Computed values

formula & space group & case & method & cell volume per atom [Å³ per atom] \\
\hline
rhombohedral SnGe$_{3}$ & R-3m, rhombohedral & - & HSE12 & 25.7 \\
Hg2Mg3S4Se & R3m & - & PET-OMat-S (machine-learned potential) & 25.3 \\
hexagonal Hf$_{4}$ZnC$_{2}$P & P-6m2, hexagonal & - & HSE06 & 15.9 \\
orthorhombic InAlGa2P4 & No. 38 & - & r²SCAN+D4 & 21.4 \\
LaPd2Ga & R-3m & - & GGA-PBEsol & 20.1 \\
orthorhombic HfZr$_{2}$Co$_{6}$Sn$_{3}$ & Immm, orthorhombic & - & HSE06 & 15.5 \\
orthorhombic CaAg$_{2}$GeS$_{4}$ & I222, orthorhombic & under uniaxial strain of +0.75% in the [100] direction & r²SCAN+D3(BJ) & 21.3 \\
Zr2Ge & I4/mcm & - & r²SCAN+SOC & 20.0 \\
SrLuAuS3 & Cmcm & - & GGA-PBEsol & 21.4 \\
rhombohedral Ga$_{5}$PAs$_{3}$Sb & R3m, rhombohedral & - & r²SCAN+SOC & 23.4 \\
Ta2ZnAl & Amm2 & - & BEEF-vdW & 16.6 \\
trigonal CsZnSbCl$_{6}$ & P312, trigonal & - & GGA-PBEsol & 32.7 \\
trigonal GaSnSe$_{3}$ & P-31m, trigonal & - & PBEsol+D3(BJ) & 24.0 \\
TiHfB2 & Amm2 & - & SevenNet-l3i5 (machine-learned potential) & 11.8 \\
monoclinic In$_{5}$Si & P2/m, monoclinic & - & HSE06 & 25.0 \\
tetragonal Cu$_{2}$ZnGeTe$_{4}$ & I-4, tetragonal & under uniaxial strain of -1% in the [100] direction & GGA-PBEsol & 26.5 \\